Simulation summary

Q: What does r2SCANh give for spinel Ga2ZnO4 in No. 227?
A: The total magnetic moment per atom is 0.00 Bohr magnetons per atom.

Task: estimate the HSE06 result for Sn2Al2O7 in No. 15.
Answer: total magnetic moment per atom 0.00 Bohr magnetons per atom

Q: What does r2SCAN give for Tm2BaO4 in No. 63 (remark: 4f moments left out)?
A: The total magnetic moment per atom is 0.00 Bohr magnetons per atom.

Task: estimate the r2SCAN result for rutile-type ZrO2 in No. 136.
Answer: total magnetic moment per atom 0.00 Bohr magnetons per atom

Q: What does rev-vdW-DF2 give for Bi2GeS4 in R-3m?
A: The total magnetic moment per atom is 0.00 Bohr magnetons per atom.

Task: estimate the r2SCAN+rVV10 result for MgIn2O4 in Imma.
Answer: total magnetic moment per atom 0.00 Bohr magnetons per atom

Task: estimate the r2SCAN result for Pb2AlZr5 in No. 140 (remark: the magnetic order is undecided).
Answer: total magnetic moment per atom 0.09 Bohr magnetons per atom

Task: estimate the r2SCAN result for MnFe3 in Pm-3m.
Answer: total magnetic moment per atom 0.72 Bohr magnetons per atom

Task: estimate the r2SCAN result for TiHf4N4 in No. 87 (remark: the magnetic order is undecided).
Answer: total magnetic moment per atom 0.05 Bohr magnetons per atom

Q: What does r2SCAN give for Cu2Bi3Sb3O14 in No. 166 (remark: the magnetic order is undecided)?
A: The total magnetic moment per atom is 0.09 Bohr magnetons per atom.

Task: estimate the r2SCAN result for Pt6MnZr in No. 225.
Answer: total magnetic moment per atom 0.00 Bohr magnetons per atom

Task: estimate the r2SCAN result for In2CdCu2Se5 in No. 20.
Answer: total magnetic moment per atom 0.00 Bohr magnetons per atom

Task: estimate the r2SCAN result for Tb2Se3 in Pnma (remark: 4f moments left out).
Answer: total magnetic moment per atom 0.00 Bohr magnetons per atom

Task: estimate the r2SCAN+U result for Sr4Cu2O7 in C2/m.
Answer: total magnetic moment per atom 0.00 Bohr magnetons per atom

Task: estimate the r2SCAN+rVV10 result for WLuN2 in No. 62.
Answer: total magnetic moment per atom 0.00 Bohr magnetons per atom

Q: What does HSE06 give for ordered In0.5Ga0.5As0.5P0.5 in No. 160?
A: The total magnetic moment per atom is 0.00 Bohr magnetons per atom.

Q: What does r2SCAN give for AlSe in No. 194?
A: The total magnetic moment per atom is 0.00 Bohr magnetons per atom.

Task: estimate the r2SCAN+D4 result for TiTeSe in No. 156.
Answer: total magnetic moment per atom 0.00 Bohr magnetons per atom

Task: estimate the r2SCAN result for PtZnO3 in No. 148.
Answer: total magnetic moment per atom 0.00 Bohr magnetons per atom

Task: estimate the r2SCAN result for BeLiP in No. 129.
Answer: total magnetic moment per atom 0.00 Bohr magnetons per atom

Task: estimate the r2SCAN result for CaPd5 in P6/mmm.
Answer: total magnetic moment per atom 0.00 Bohr magnetons per atom

Task: estimate the r2SCAN result for Sn2Cu2Y in No. 129.
Answer: total magnetic moment per atom 0.00 Bohr magnetons per atom

Q: What does r2SCANh give for MoYO3 in No. 62?
A: The total magnetic moment per atom is 0.00 Bohr magnetons per atom.

Task: estimate the r2SCAN result for antiperovskite TlEr3C (remark: 4f moments left out).
Answer: total magnetic moment per atom 0.00 Bohr magnetons per atom

Task: estimate the HSE06+D3 result for CuSiAsTe in No. 160.
Answer: total magnetic moment per atom 0.00 Bohr magnetons per atom

Task: estimate the HSE06 result for Ag2ZnSnS4 in I-4.
Answer: total magnetic moment per atom 0.00 Bohr magnetons per atom

Q: What does r2SCAN+U give for MgFeTiP3O12 in No. 161?
A: The total magnetic moment per atom is 0.00 Bohr magnetons per atom.

Q: What does r2SCAN give for Au3Pt2Y in No. 191?
A: The total magnetic moment per atom is 0.00 Bohr magnetons per atom.

Task: estimate the r2SCAN result for InRh2Ca6 in No. 71.
Answer: total magnetic moment per atom 0.00 Bohr magnetons per atom

Q: What does r2SCAN give for AgNO3 in No. 161?
A: The total magnetic moment per atom is 0.00 Bohr magnetons per atom.

Q: What does r2SCAN give for Ga3Ta5B in No. 193?
A: The total magnetic moment per atom is 0.00 Bohr magnetons per atom.

Task: estimate the r2SCAN result for rock-salt MnS.
Answer: total magnetic moment per atom 0.00 Bohr magnetons per atom